With r2SCAN ΔSCF on r2SCAN+rVV10 geometries, we obtain for a surface Hf atom (bonded to 6 O, and to Cl of the adsorbate; 1.9 Å below the adsorbate-free surface's top heavy atom; one of 2 alike) beside intact adsorbed WCl6 on hydroxylated monoclinic HfO2(-111) surface (2.3 terminal OH/nm², 2.3 bridging OH/nm²) (0.76 nm⁻² coverage) (remark: its lab check passed, but had no case like this; at best metastable, as a reacted form is lower; a bond of the surface opens; less sure for a transition metal in a compound) a core-level Hf 4f7/2 binding-energy shift (relative to the substrate's own line) of 0.11 eV, an initial-state part of the Hf 4f7/2 shift (relative to the substrate's own line) of 0.12 eV and a final-state (screening) part of the Hf 4f7/2 shift (relative to the substrate's own line) of -0.01 eV.